Computed values

V_O near the a-SiO₂/a-InGaZnO₄ interface, model 2, layer: amorphous SiO₂, distance from interface 2: 4.4 Å, bonded atoms: 2 Si; DFT-HSE06 (remark: one site in one model; a metastable level; this method missed its lab check); Et − Ev (+1/0), a-InGaZnO₄: 0.51 eV; thermodynamic transition level (+1/0), energy below the conduction band minimum of amorphous InGaZnO₄: 2.11 eV; Et − Ev (+1/0), a-SiO₂: 1.48 eV; thermodynamic transition level (+1/0), energy below the conduction band minimum of amorphous SiO₂: 5.99 eV
O vacancy near the amorphous Al₂O₃/amorphous InGaZnO₄ interface, d = 0.2 Å from interface 1 into a-InGaZnO₄, first shell 1 Al / 1 Ga / 1 Zn; TASK (remark: one site in one model; a metastable level in HSE06; the glass itself may hold the carrier; a lower structure may be missing; the same calculation in HSE06 missed its lab check); Et − Ev (+2/+1), a-InGaZnO₄: 2.22 eV